Computed values

Within r²SCAN, Ta<sub>3</sub>Nb<sub>2</sub>C<sub>5</sub> in C2/m (+2% uniaxial strain along [010]) is found to have a lattice constant a of 10.44 Å, a lattice constant b of 3.224 Å, a lattice constant c of 7.708 Å, a density of 11.58 g/cm³, a mean distance to the nearest neighbour of 2.222 Å and a shortest distance from C to its first shell of neighbours of 2.208 Å.
CuO in P4<sub>2</sub>/mmc (-1.5% uniaxial strain along [001]) was studied in PBE, where its lattice constant a equals 2.972 Å, its lattice constant c equals 5.083 Å, its density equals 5.885 g/cm³, its mean distance to the nearest neighbour equals 1.955 Å, its shortest distance from Cu to its first shell of neighbours equals 1.955 Å and its longest distance from Cu to its first shell of neighbours equals 1.955 Å. In experiments on unstrained CuO (monoclinic, C2/c), the density is 6.4 g/cm³ (298 K).
Within r2SCAN+rVV10, Si<sub>7</sub>C<sub>6</sub>Ge in R3m is found to have a lattice constant a of 3.053 Å, a lattice constant c of 62.35 Å, a density of 3.378 g/cm³, a mean distance to the nearest neighbour of 1.919 Å, a shortest distance from Ge to its first shell of neighbours of 2.486 Å and a longest distance from Ge to its first shell of neighbours of 2.486 Å.
A free-standing 2D crystal of ZnCdP<sub>2</sub>S<sub>6</sub> was studied in PBE, where its lattice constant a equals 6.146 Å, its mean distance to the nearest neighbour equals 2.174 Å, its height between the outermost atoms equals 3.321 Å, its shortest distance from S to its first shell of neighbours equals 2.051 Å and its longest distance from S to its first shell of neighbours equals 2.051 Å.
SnReS<sub>3</sub>Se in P3m1 was studied in rVV10, where its lattice constant a equals 3.628 Å, its lattice constant c equals 11.64 Å, its density equals 6.006 g/cm³, its mean distance to the nearest neighbour equals 2.550 Å, its shortest distance from Sn to its first shell of neighbours equals 2.596 Å and its longest distance from Sn to its first shell of neighbours equals 2.699 Å.
LaOs<sub>3</sub>Si<sub>2</sub> in P6/mmm was studied in PBEsol, where its lattice constant a equals 5.565 Å, its lattice constant c equals 3.723 Å, its density equals 12.74 g/cm³ and its mean distance to the nearest neighbour equals 2.584 Å.
Rb<sub>3</sub>Ge<sub>3</sub>Br<sub>2</sub>ClI<sub>6</sub> in Cm (+1.5% biaxial strain in the (001) plane) was studied in PBEsol, where its lattice constant a equals 13.65 Å, its lattice constant b equals 8.378 Å, its lattice constant c equals 9.789 Å, its density equals 4.252 g/cm³, its mean distance to the nearest neighbour equals 2.898 Å and its shortest distance from Br to its first shell of neighbours equals 2.514 Å.
Within PBE, Ga<sub>8</sub>P<sub>7</sub>As in F-43m (+0.75% biaxial strain in the (111) plane) is found to have a lattice constant a of 11.11 Å, a density of 4.116 g/cm³, a mean distance to the nearest neighbour of 2.393 Å, a shortest distance from Ga to its first shell of neighbours of 2.382 Å and a longest distance from Ga to its first shell of neighbours of 2.455 Å.
Within PBEsol, FePd in P6<sub>3</sub>/mmc (-1% biaxial strain in the (0001) plane) is found to have a lattice constant a of 2.647 Å, a lattice constant c of 8.622 Å, a density of 10.30 g/cm³, a mean distance to the nearest neighbour of 2.642 Å, a shortest distance from Fe to its first shell of neighbours of 2.642 Å and a longest distance from Fe to its first shell of neighbours of 2.647 Å.
Within PBE+U, Ag<sub>2</sub>VAlO<sub>4</sub> in Imma is found to have a lattice constant a of 6.113 Å, a lattice constant b of 6.479 Å and a lattice constant c of 9.122 Å.
VWO5 in I4mm (at 5 GPa) was studied in r²SCAN, where its lattice constant a equals 5.075 Å, its lattice constant c equals 8.688 Å, its density equals 4.671 g/cm³, its mean distance to the nearest neighbour equals 1.796 Å, its shortest distance from W to its first shell of neighbours equals 1.798 Å and its longest distance from W to its first shell of neighbours equals 1.861 Å.
MgZnO<sub>2</sub> in P3m1 (-1.6% uniaxial strain along [0001]) was studied in PBE, where its lattice constant a equals 3.316 Å, its lattice constant c equals 5.124 Å, its density equals 4.140 g/cm³, its mean distance to the nearest neighbour equals 1.993 Å, its shortest distance from Mg to its first shell of neighbours equals 1.985 Å and its longest distance from Mg to its first shell of neighbours equals 1.999 Å.